Computed values

crystal	case	method	remark	lower limit of lg(r_TiN(100)/r_SiO2) at 250 °C	lower limit of lg(r_TiN(100)/r_SiO2) at 350 °C	upper limit of the common logarithm of the ratio of the uptake rate on the (100) surface of TiN to that on SiO2 at 250 °C	upper limit of the common logarithm of the ratio of the uptake rate on the (100) surface of TiN to that on SiO2 at 350 °C
bare TiN(100) versus amorphous SiO2 with 4.1 OH per nm²	initial uptake of tricarbonyl(trimethylenemethane)ruthenium after the inhibitor butanal (100 Pa; a full layer wherever it stays), precursor at 10 Pa	transition-state theory on optB88-vdW//r²SCAN+rVV10 (no better than guessing on published processes)	r2SCAN+rVV10 missed its lab check on sticking probabilities; first steps on ideal surfaces, not a film's selectivity; one patch of a glass that a learned potential made; the limits are for a further step that takes 1 s or no time; the reference surface relaxed to a lower form; the slab has a lower form; this approach missed its lab check on selectivity; uptake on TiN(100) is rough	-19.9	-18.5	-17.6	-12.3